Computed values

formula, system, functional, remark, result
reduced-density amorphous InGaZnO4 (ρ = 5.24 g cm⁻³), "Zn atom (bonded to 4 O; 3.70 Å from the defect) at interstitial H (charge -1; as H on metal; nearest metals Zn at 1.7 Å, Zn at 1.8 Å, In at 3.1 Å, In at 3.4 Å and Zn at 3.7 Å)", LAK on r2SCAN geometries, such values missed their lab check; a learned potential made the glass; the structure isn't a minimum in HSE06; usually not the lowest form at this charge; includes a lasting rearrangement of the glass, quadrupole coupling C_Q of ⁶⁷Zn 26.8 MHz
sinoite (Si2N2O), "nearest-neighbor V_O–V_O pair, charge -1, spin 1/2, about Cs symmetry, nucleus: Si with 1 O at 1.64 Å and 3 N at 1.72 to 1.74 Å, 3.07 Å from the atom with the most spin, mean of 2 alike", r2SCAN on HSE06 geometries, the isotropic part lacks core polarization, isotropic ²⁹Si hyperfine coupling a -14.9 MHz; axial ²⁹Si hyperfine coupling b (A∥ = a + 2b) -0.67 MHz